We ran r²SCAN+rVV10 on a 2-atom Fe nanocluster on the (101) face of α-cristobalite SiO2 carrying 2.4 Me3SiO groups/nm² and 2.4 OH groups/nm² (lowest-energy non-flat-lying structure) (remark: an atom lies within the surface) and found that its minimum Fe–Fe distance within the cluster is 2.08 angstrom, its distance to the nearest surface O atom is 2.14 angstrom, its sum of the Bader charges of the cluster atoms is 0.26 e, its total Hirshfeld spin moment of the cluster is 6.0 μB and its adhesion energy from a single-point free-cluster reference at the supported geometry (positive if bound) is 1.05 eV.
We ran r²SCAN+rVV10 on Fe_3 on clean AlN(10-10) (lowest-energy structure lying parallel to the surface) and found that its minimum Fe–Fe distance within the cluster is 2.23 angstrom, its distance to the nearest surface N atom is 1.89 angstrom, its sum of the Bader charges of the cluster atoms is -0.02 e, its total Hirshfeld spin moment of the cluster is 9.9 μB and its adhesion energy from a single-point free-cluster reference at the supported geometry (positive if bound) is 5.56 eV.